- [WOCl(OH)3(H2O)]⁻(aq), spin doublet, distorted octahedral coordination: ωB97M-V/SMD//B3LYP-D4 with no outer waters partial charge on W from IAO population analysis 1.80 e, Knizia IAO charge on the ligated Cl atom -0.60 e, ⟨q_IAO⟩ of the OH ligands -0.52 e, net charge on the oxo O atom from IAO population analysis -0.73 e, intrinsic atomic orbital (IAO) charge of the aqua ligand 0.09 e, IAO charge on the most positive H 0.422 e